According to r2SCAN+rVV10, the reaction Si-Si + HCl → Si-Cl + H-Si of one molecule with one Si-Si bond in amorphous SiOₓ with x = 1.75 (modelled as Si40O70) (at one 2.38 Å bond picked as typical, with the attacked Si bonded to 3 O and 1 Si, and the leaving Si to 3 O and 1 Si at angles of 107°, 108° and 118° to the bond, in the product) (remark: the glass is a bond-switching model) has a Bader charge on the attacked Si atom of 3.18 e, a partial charge (Bader) on the leaving Si of 3.14 e, a Bader charge of the chlorine from the molecule of -0.76 e and a Bader charge of the transferred hydrogen of -0.67 e.